Computed values

Calculations on NH2 adsorbed on Si-terminated hexagonal MoSi2(10-11) with rev-vdW-DF2 (remark: this method missed its lab check) yield a formation energy relative to NH3(g) and H2(g) of -1.24 eV.
Calculations on the Au_Hf defect in baddeleyite-type hafnium dioxide (charge +2, spin 1/2, about C1 symmetry, nucleus: O with 1 Au at 2.07 Å and 3 Hf at 2.23 to 2.54 Å, 2.55 Å from the atom with the most spin) with PBEsol on HSE06 geometries yield a ¹⁷O A_iso of -7.78 MHz, a ¹⁷O dipolar hyperfine coupling T (A∥ = a_iso + 2T) of -10.1 MHz, a ¹⁷O CQ of -7.57 MHz and a spin density integrated over the atom's Voronoi cell of 0.065 electrons.
Calculations on a Si atom (in C3H9Si; bonded to 3 C, and to Ta of the surface) of reacted SiMe3(NHSiMe3) (split into C3H10NSi (on Ta) and C3H9Si (on Ta)) on bare, distorted (100) surface of cubic TaN (coverage = 0.65/nm2) with r2SCAN ΔSCF on r2SCAN+rVV10 geometries (remark: not checked against measurements; the thin slab distorts; the surface is metastable, as it has a lower form; the slab is probably too thin, so it may be 0.4 eV off; other products may be lower) yield a core-level Si 2p3/2 binding-energy shift (relative to Si bonded to N and 3 C in gaseous SiMe3(NHSiMe3), after adding the adsorbate-free surface's work function) of -2.94 eV, an initial-state part of the Si 2p3/2 shift (relative to Si bonded to N and 3 C in gaseous SiMe3(NHSiMe3), after adding the adsorbate-free surface's work function) of -0.57 eV and a final-state (screening) part of the Si 2p3/2 shift (relative to Si bonded to N and 3 C in gaseous SiMe3(NHSiMe3), after adding the adsorbate-free surface's work function) of -2.37 eV.
With PBE0-D3(BJ)//ωB97X-D3(BJ), we obtain for the gas-phase dissociative ionization e⁻ + InMe(acac) → In(acac)⁺ + CH3 + 2 e⁻ (acac: acetylacetonato) (remark: not checked against measurements) a thermochemical threshold at 0 K of 8.52 eV.